Simulation summary

According to Meep, on r2SCAN, V5Ge3 [No. 193] has a wire-grid polarizer extinction ratio at 365 nm of 30.5 dB and a 365 nm transmittance as a wire-grid polarizer of 65 %.

According to Meep, on r2SCAN, RuSrO3 [No. 62] has a wire-grid polarizer extinction ratio at 365 nm of 16.5 dB and a 365 nm transmittance as a wire-grid polarizer of 67 %.

At the Meep, on r2SCAN level, Cu3LaSi2 [No. 12] shows a wire-grid polarizer extinction ratio at 365 nm of 26.0 dB and a 365 nm transmittance as a wire-grid polarizer of 65 %.

According to Meep, on r2SCAN, GaPt4Fe3 [No. 123] has a wire-grid polarizer extinction ratio at 365 nm of 30.4 dB and a 365 nm transmittance as a wire-grid polarizer of 66 %.